RPBE ΔSCF on r2SCAN+rVV10 geometries run on O-precovered Ru(0001) (0.25 ML, hcp sites, 2×2), surface Ru atom (bonded to O and 9 Ru, and to Br of the adsorbate; 1.1 Å below the adsorbate-free surface's top heavy atom; one of 5 alike) beside reacted Br2 (split into 2 × Br (on Ru)), coverage 0.99 per nm² (remark: other products may be lower) finished: core-level Ru 3d5/2 binding energy (from the Fermi level, calibrated to one measured line) = 280.19 eV, core-level Ru 3d5/2 binding-energy shift (relative to the substrate's own line) = 0.20 eV
RPBE ΔSCF on r2SCAN+rVV10 geometries run on pristine RuAl (110) facet, surface Ru atom (bonded to 6 Al and 4 Ru, and to 2 C of the adsorbate; 0.2 Å above the adsorbate-free surface's top heavy atom; one of 2 alike) beside intact adsorbed (benzene)(1,3-cyclohexadiene)ruthenium, coverage 1.00 per nm² (remark: its lab check passed, but had no case like this; partly dissociated, with a bond stretched by over 18%; its calibration, in a metal, may not carry over; at best metastable, as a reacted form is lower) finished: core-level Ru 3d5/2 binding energy (from the Fermi level, calibrated to one measured line) = 279.17 eV